Computed values

When MnPt4Al5 (P4/mmm, #123) is calculated with PBEsol (remark: without LO-TO splitting), the highest zone-center phonon frequency is 357 cm-1.

When Sr2ZrO2Se2 (I4/mmm) is calculated with PBEsol (remark: without LO-TO splitting), the highest zone-center phonon frequency is 426 cm-1.

When Sr2N (R-3m) is calculated with rev-vdW-DF2 (remark: without LO-TO splitting), the highest zone-center phonon frequency is 361 cm-1.

We ran HSE06 on HfMn2P2 (I4/mmm) (remark: without LO-TO splitting) and found that its highest zone-center phonon frequency is 477 cm-1.

When In4TlI5 (R-3m, #166) is calculated with PBEsol (remark: without LO-TO splitting), the highest zone-center phonon frequency is 98 cm-1.

We ran PBEsol on PbHg3Te4 (P-43m, #215) (remark: without LO-TO splitting) and found that its highest zone-center phonon frequency is 121 cm-1.

We ran PBEsol on PbSc4AsTe2 (P2/m, #10) (remark: without LO-TO splitting) and found that its highest zone-center phonon frequency is 236 cm-1.

We ran r²SCAN+D3(BJ) on C4H4O2 (P-1, #2) (under an applied pressure of 2 GPa) (remark: without LO-TO splitting) and found that its highest zone-center phonon frequency is 3136 cm-1.

When ordered Mg0.5Hg0.5S0.75Se0.25 (R3m, #160) is calculated with PET-OMAD-S (machine-learned potential) (remark: without LO-TO splitting), the highest zone-center phonon frequency is 354 cm-1.

We ran r2SCAN on chromium monocarbide (Fm-3m, #225) (under biaxial strain of -3% in the (001) plane, other dimensions fixed) (remark: doubtful; without LO-TO splitting) and found that its highest zone-center phonon frequency is 567 cm-1.

We ran HSE06+D3(BJ) on CH6F6N3As (R-3m) (at 1.5 GPa) (remark: without LO-TO splitting) and found that its highest zone-center phonon frequency is 3740 cm-1.

When ordered HgS0.5Se0.25Te0.25 (P-4m2, #115) is calculated with PBEsol (remark: without LO-TO splitting), the highest zone-center phonon frequency is 239 cm-1.